Simulation summary

Formula	Symmetry	Case	Method	Result
olivine-type NaHoGeO<sub>4</sub>	-	-	hybrid DFT (HSE06)	electronic permittivity 2.96; refractive index 1.72; birefringence 0.037; reflectance below the gap 0.070; electronic polarisability 9.01 Å³ per formula unit
CaMg<sub>2</sub>Rh	Pnma	-	DFT (r2SCAN)	rms displacement at 298 K (Ca, a) 0.103 Å; rms displacement at 298 K (Ca, b) 0.120 Å; rms displacement at 298 K (Ca, c) 0.104 Å; rms displacement at 298 K (Mg, a) 0.107 Å; rms displacement at 298 K (Mg, b) 0.100 Å; rms displacement at 298 K (Mg, c) 0.111 Å
Ba<sub>2</sub>Ag<sub>2</sub>ZnO<sub>2</sub>Se<sub>2</sub>	Cmce	conduction-band electrons	r²SCAN+SOC	highest power factor over relaxation time (300 K) 2.1 ×10¹⁰ W/(m K² s); highest power factor over relaxation time (600 K) 5.7 ×10¹⁰ W/(m K² s); highest power factor over relaxation time (900 K) 9.7 ×10¹⁰ W/(m K² s)
NbS2Br2	C2/m	-	r²SCAN+rVV10	energy of formation -1.01 eV/atom